Simulation summary

Formula, Space group, Method, Remark, Result, experiment
TaCu₂Al₃, #99, MACE-MPA-0 (machine-learned potential), -, frequency of the lowest Γ-point optical mode (negative values denote imaginary frequencies) 62.17 cm-1, -
BaCaH2O2At2, Cm, PET-MAD-S 1.6+D3(BJ) (machine-learned potential), without LO-TO splitting, highest Γ-point phonon frequency 3732 cm-1, -
Hf₂ZrTa₃Cu₂, #107, PET-OMat-S (machine-learned potential), -, K0 142 GPa, -
Ga6AsSb5, Pmm2, DFT (PBEsol), -, Hill-averaged shear modulus GH 30.80 GPa; E_Hill 77.38 GPa; Hill-averaged Poisson ratio 0.256; estimated Vickers hardness (empirical correlation) 4.651 GPa; polycrystalline P-wave velocity 4.119 km s⁻¹; shear sound speed (polycrystalline) 2.358 km s⁻¹, -
magnesium selenide, #160, DFT (PBEsol), -, calculated E_gap 2.52 eV, "MgSe (zinc blende, F-43m): band gap = 4.05 eV (300 K)"
MnGaSi, #139, r2SCAN meta-GGA, without LO-TO splitting, highest Γ-point phonon frequency 480 cm-1, -
LaAuAl₃, #107, optB88-vdW, -, atomic volume 21.0 Å³/atom, -
Cs2AgBr, P4/mmm, HSE06 hybrid DFT, -, atomic volume 44.5 Å³/atom, -